Within r²SCAN+rVV10, orthorhombic Mn1 Rb2 Se2 [Ibam, orthorhombic] is found to have a mean Bader basin volume (Rb) of 30.0 Å³, a mean Bader basin volume (Mn) of 14.1 Å³ and a mean Bader basin volume (Se) of 43.3 Å³.
Within r²SCAN+rVV10, rhombohedral Br6 Cs4 Sn1 [R-3c, rhombohedral] is found to have a mean Bader basin volume (Cs) of 39.0 Å³, a mean Bader basin volume (Sn) of 23.2 Å³ and a mean Bader basin volume (Br) of 42.6 Å³.